DFT results

Crystal, Symmetry, Method, Heat of formation [eV per atom], experiment
Y2O2S, #194, DFT (r2SCAN), -3.5, -
K4HBr3, #221, r2SCAN+rVV10, -1.5, -
B2 LaAg, -, DFT (r2SCAN), -0.3, -
CaPbS2, #166, r2SCAN+rVV10, -1.6, -
Ti4InC2S, #187, DFT (r2SCAN), -1.1, -
Na3VO4, #161, DFT (r2SCAN), -2.3, Na3VO4 (phase not stated): formation enthalpy -420.2 kcal/mol (298 K)
NaVN2, I-42d, DFT (r2SCAN), -0.9, -
rhombohedral perovskite LaCuO3, -, DFT (PBEsol), -2.1, -
NaBCNH3, #164, hybrid DFT (HSE06), -0.2, -
Na2AlSi, #129, DFT (r2SCAN), -0.1, -
PaCoGa2, #63, DFT (r2SCAN), -0.4, -
Ge3As2Te6, #166, optB86b-vdW, -0.1, -
Cs3Ge2Br9, #156, r2SCAN+rVV10, -1.3, -
TaH, #129, DFT (r2SCAN), -0.2, -
ZrTiGa, #194, DFT (PBEsol), -0.4, -
La3Sn, Pm-3m, r2SCAN+rVV10, -0.6, -
RbNa2As, #225, DFT (r2SCAN), -0.5, -
LiTlCaO3, C2/m, DFT (r2SCAN), -1.9, -
YTaC2, #166, DFT (r2SCAN), -0.6, -
NaPdCd2, #63, DFT (r2SCAN), -0.3, -
BaHfV2O8, #12, DFT (r2SCAN), -3.1, -
TlScO2, #166, r2SCAN+rVV10, -2.6, -
Ti4Ir3Al, #229, DFT (PBE), -0.6, -
Li2Ag5F, #166, r2SCAN+rVV10, -0.8, -
Sb2IBrF4, #6, r2SCAN+rVV10, -1.8, -
TlBa2TeO6, Fm-3m, DFT (r2SCAN), -2.0, -
Hg9O, #166, DFT (r2SCAN), 0.0, -
NiP4, #4, DFT (r2SCAN), -0.1, -
Li3Pd4Pb, I4/mmm, DFT (r2SCAN), -0.4, -
La2GeI2, #164, r2SCAN+D4, -1.5, -
TiRhP, Pnma, DFT (r2SCAN), -1.2, -
Be4AlAsSe4, #82, r2SCAN+rVV10, -0.8, -